Simulation summary

## AgCoSe$_2$ [R$\bar{3}$m]
DFT-r2SCAN results
electrons per atom (filled shells, Ag 4d): 9.8
band centre from the valence band top (filled shells, Ag 4d): -4.44 eV
electrons per atom (filled shells, Co 3d): 7.7
band centre from the valence band top (filled shells, Co 3d): -1.98 eV
electrons per atom (filled shells, Se 4p): 4.5
band centre from the valence band top (filled shells, Se 4p): -3.84 eV

## CsCeS$_2$ [R$\bar{3}$m]
r²SCAN+rVV10 results
site moments (Ce): 0.99 μB

## C$_{15}$H$_9$F$_5$N$_2$O$_3$ [P$\bar{1}$]
r²SCAN+rVV10 results
mean Bader basin volume (C): 8.8 Å³
mean Bader basin volume (H): 5.9 Å³
mean Bader basin volume (O): 16.1 Å³
mean Bader basin volume (N): 10.2 Å³
mean Bader basin volume (F): 15.3 Å³

## Rh$_4$AuAl$_5$ [P4/mmm]
DFT-r2SCAN results
permittivity at 633 nm (ε1): -7.9
permittivity at 633 nm (ε2): 15

## BaAu$_3$Ga$_4$ [P4/mmm]
DFT-r2SCAN results
permittivity at 633 nm (ε1): -17
permittivity at 633 nm (ε2): 22

## NaTl$_2$GdF$_6$ [I4/m]
DFT-r2SCAN results
net magnetic moment: 0.70 μB per atom

## Zr4Ti2C3S3 [C2/c]
DFT-r2SCAN results
mean Bader charge (Zr): 1.83 e
mean Bader charge (Ti): 1.63 e
mean Bader charge (C): -2.16 e
mean Bader charge (S): -1.37 e

## RbYCdCl6 [P-31c]
DFT-HSE06 results
calculated band gap: 5.72 eV

## Rb$_2$MnI$_2$Cl$_4$ [I4/mmm]
r²SCAN+U+rVV10 results
nearest neighbours (Mn–Cl): 2.28 Å
nearest neighbours (Mn–I): 2.93 Å
nearest neighbours (Rb–Cl): 3.60 Å

## CuPdO$_2$ [Pmmm]
r²SCAN+U results
states at the Fermi level per eV per atom of its element (Cu 3d): 0.022
states at the Fermi level per eV per atom of its element (Pd 4d): 0.33
states at the Fermi level per eV per atom of its element (O 2p): 0.063

## La$_4$Pt$_3$Au [Pmm2]
DFT-r2SCAN results
nearest neighbours (La–Pt): 2.97 Å
nearest neighbours (Pt–Au): 3.05 Å

## Ag$_6$TeS$_2$ [C2/c]
r²SCAN + spin-orbit coupling results
valence spin splitting: 0.00 meV
valence spin splitting coefficient α: 0.00 eV Å
conduction spin splitting: 0.00 meV
conduction spin splitting coefficient α: 0.00 eV Å

## monoclinic AgO
DFT-r2SCAN results
bulk over shear modulus: 3.80
longitudinal sound speed: 3.67 km/s
transverse sound speed: 1.62 km/s
mean sound speed: 1.83 km/s
Debye temperature: 228 K
minimum lattice thermal conductivity: 0.68 W/(m K)

## Ca(N$_2$H$_4$)$_2$(BH$_4$)$_2$ [C2/m]
r²SCAN+rVV10 results
electron density of states mass: 1.1 m_e
effective density of conduction states at 300 K: 2.9e+19 per cm³
distance to the next conduction band: 0.23 eV
hole mass: 3.1 m_e
hole density of states mass: 5.8 m_e
effective density of valence states at 300 K: 3.5e+20 per cm³

## C$_{12}$H$_9$ClN$_4$OS [P$\bar{1}$]
r²SCAN+rVV10 shifted to the HSE06 gap results
refractive index at 589 nm (at 57° from c): 1.58
refractive index at 589 nm (at 39° from b): 2.00
refractive index at 589 nm (at 29° from a): 2.22

## Rb$_2$YbMgAs$_2$ [P$\bar{4}$m2]
r²SCAN+rVV10 results
electron density of states mass: 0.54 m_e
effective density of conduction states at 300 K: 9.8e+18 per cm³
distance to the next conduction band: 0.45 eV
distance to the next valence band: 0.00 eV

## ZnAl2 [P-3m1]
DFT-r2SCAN results
electrons per atom (filled shells, Zn 3d): 9.9
band centre from the Fermi level (filled shells, Zn 3d): -7.95 eV
electrons per atom (filled shells, Al 3p): 2.4
band centre from the Fermi level (filled shells, Al 3p): -4.58 eV

## TiTaN [Pnma]
DFT-r2SCAN results
nearest neighbours (Ti–N): 2.02 Å
nearest neighbours (Ta–N): 2.13 Å

## VCr$_5$Ga$_2$ [P$\bar{4}$m2]
DFT-r2SCAN results
calculated band gap: 0.00 eV

## ZnCr$_2$O$_6$ [C2/m]
r²SCAN+U results
electron density of states mass: 13 m_e
effective density of conduction states at 300 K: 1.2e+21 per cm³
distance to the next conduction band of its spin: 0.01 eV
hole mass: 2.8 m_e
hole density of states mass: 3.8 m_e
effective density of valence states at 300 K: 1.8e+20 per cm³

## CrPd$_5$Bi [P4/mmm]
DFT-r2SCAN results
formation energy: -0.18 eV per atom

## Zr$_2$CoRu [Fm$\bar{3}$m]
DFT-r2SCAN results
nearest neighbours (Zr–Co): 2.81 Å
nearest neighbours (Zr–Ru): 2.81 Å

## Sr$_2$Cu$_4$GeSb$_3$ [P$\bar{4}$m2]
DFT-r2SCAN results
electrons per atom (filled shells, Cu 3d): 9.8
band centre from the Fermi level (filled shells, Cu 3d): -3.15 eV
electrons per atom (filled shells, Ge 4s): 1.8
band centre from the Fermi level (filled shells, Ge 4s): -7.98 eV
electrons per atom (filled shells, Ge 4p): 3.1
band centre from the Fermi level (filled shells, Ge 4p): -3.02 eV

## MnPd3Pt12 [P4/mmm]
DFT-r2SCAN results
sizes of spin moments (with spin-orbit coupling, Mn): 4.07 μB
sizes of spin moments (with spin-orbit coupling, Pd): 0.02 μB
net spin moment (with spin-orbit coupling): 0.01 μB per formula unit